| compound | symmetry | functional | remark | result |
|---|---|---|---|---|
| Li$_2$GeO$_3$ (lithium metagermanate) | Cmc2$_1$, #36 | DFT-r2SCAN | - | lattice contribution to the thermal conductivity along a at room temperature (Boltzmann transport, r2SCAN functional) 9.86 W m-1 K-1; b-axis κ$_l$ at room temperature obtained by solving the BTE with the r²SCAN functional 12.05 W m-1 K-1; c-axis lattice thermal conductivity at room temperature from the Boltzmann transport equation with r2SCAN 17.20 W m-1 K-1; phonon mean-free-path at a normalised accumulated thermal conductivity of 0.5 at room temperature (Peierls–Boltzmann equation, r²SCAN) 50.0 nm; r2SCAN-BTE orientationally averaged lattice thermal conductivity at room temperature in the isotopically pure limit 13.37 W m-1 K-1; r2SCAN BTE 4ph share of heat-carrying phonon scattering at room temperature 6.0 % |
| Mg3HgTe4 | P-43m | r2SCAN+rVV10 | - | lattice contribution to the thermal conductivity along a at room temperature (Boltzmann transport, r2SCAN functional) 2.26 W m-1 K-1; b-axis κ$_l$ at room temperature obtained by solving the BTE with the r²SCAN functional 2.26 W m-1 K-1; c-axis lattice thermal conductivity at room temperature from the Boltzmann transport equation with r2SCAN 2.26 W m-1 K-1; phonon mean-free-path at a normalised accumulated thermal conductivity of 0.5 at room temperature (Peierls–Boltzmann equation, r²SCAN) 21.0 nm; r2SCAN-BTE orientationally averaged lattice thermal conductivity at room temperature in the isotopically pure limit 2.31 W m-1 K-1; r2SCAN BTE 4ph share of heat-carrying phonon scattering at room temperature 26.2 % |
| calcite-type indium borate | - | DFT-r2SCAN | - | lattice contribution to the thermal conductivity along a at room temperature (Boltzmann transport, r2SCAN functional) 16.72 W m-1 K-1; b-axis κ$_l$ at room temperature obtained by solving the BTE with the r²SCAN functional 16.72 W m-1 K-1; c-axis lattice thermal conductivity at room temperature from the Boltzmann transport equation with r2SCAN 16.51 W m-1 K-1; phonon mean-free-path at a normalised accumulated thermal conductivity of 0.5 at room temperature (Peierls–Boltzmann equation, r²SCAN) 53.5 nm; r2SCAN-BTE orientationally averaged lattice thermal conductivity at room temperature in the isotopically pure limit 16.83 W m-1 K-1; r2SCAN BTE 4ph share of heat-carrying phonon scattering at room temperature 4.7 % |
| spinel LiCrGeO$_4$ | Imma, #74 | DFT-r2SCAN | without scattering by spins | lattice contribution to the thermal conductivity along a at room temperature (Boltzmann transport, r2SCAN functional) 28.54 W m-1 K-1; b-axis κ$_l$ at room temperature obtained by solving the BTE with the r²SCAN functional 24.55 W m-1 K-1; c-axis lattice thermal conductivity at room temperature from the Boltzmann transport equation with r2SCAN 28.02 W m-1 K-1; r2SCAN-BTE orientationally averaged lattice thermal conductivity at room temperature in the isotopically pure limit 27.82 W m-1 K-1; r2SCAN Boltzmann-transport lattice thermal conductivity κ$_l$ along the best-conducting direction at room temperature 28.54 W m-1 K-1 |
| Zr$_3$Te$_2$S$_4$ | P3m1, #156 | r2SCAN+rVV10 | without scattering by electrons | lattice contribution to the thermal conductivity along a at room temperature (Boltzmann transport, r2SCAN functional) 11.31 W m-1 K-1; b-axis κ$_l$ at room temperature obtained by solving the BTE with the r²SCAN functional 11.31 W m-1 K-1; c-axis lattice thermal conductivity at room temperature from the Boltzmann transport equation with r2SCAN 0.83 W m-1 K-1; r2SCAN-BTE orientationally averaged lattice thermal conductivity at room temperature in the isotopically pure limit 8.00 W m-1 K-1; κ$_{lat}$ along the highest-conductivity axis (T = 300 K, r2SCAN+rVV10) 11.3 W m-1 K-1 |
| Mg$_2$GeSiN$_4$ | I$\bar{4}$2m, #121 | DFT-r2SCAN | - | lattice contribution to the thermal conductivity along a at room temperature (Boltzmann transport, r2SCAN functional) 85.01 W m-1 K-1; b-axis κ$_l$ at room temperature obtained by solving the BTE with the r²SCAN functional 85.01 W m-1 K-1; c-axis lattice thermal conductivity at room temperature from the Boltzmann transport equation with r2SCAN 68.28 W m-1 K-1; phonon mean-free-path at a normalised accumulated thermal conductivity of 0.5 at room temperature (Peierls–Boltzmann equation, r²SCAN) 181.3 nm; r2SCAN-BTE orientationally averaged lattice thermal conductivity at room temperature in the isotopically pure limit 90.60 W m-1 K-1; r2SCAN BTE 4ph share of heat-carrying phonon scattering at room temperature 1.5 % |
| melilite-type strontium magnesium disilicate | - | r2SCAN+rVV10 | - | lattice contribution to the thermal conductivity along a at room temperature (Boltzmann transport, r2SCAN functional) 3.49 W m-1 K-1; b-axis κ$_l$ at room temperature obtained by solving the BTE with the r²SCAN functional 3.49 W m-1 K-1; c-axis lattice thermal conductivity at room temperature from the Boltzmann transport equation with r2SCAN 2.55 W m-1 K-1; phonon mean-free-path at a normalised accumulated thermal conductivity of 0.5 at room temperature (Peierls–Boltzmann equation, r²SCAN) 34.3 nm; r2SCAN-BTE orientationally averaged lattice thermal conductivity at room temperature in the isotopically pure limit 3.20 W m-1 K-1; r2SCAN BTE 4ph share of heat-carrying phonon scattering at room temperature 9.0 % |
| CdInSbTe | R3m, #160 | DFT-r2SCAN | - | lattice contribution to the thermal conductivity along a at room temperature (Boltzmann transport, r2SCAN functional) 6.08 W m-1 K-1; b-axis κ$_l$ at room temperature obtained by solving the BTE with the r²SCAN functional 6.08 W m-1 K-1; c-axis lattice thermal conductivity at room temperature from the Boltzmann transport equation with r2SCAN 5.80 W m-1 K-1; phonon mean-free-path at a normalised accumulated thermal conductivity of 0.5 at room temperature (Peierls–Boltzmann equation, r²SCAN) 147.1 nm; r2SCAN-BTE orientationally averaged lattice thermal conductivity at room temperature in the isotopically pure limit 6.05 W m-1 K-1; r2SCAN BTE 4ph share of heat-carrying phonon scattering at room temperature 20.7 % |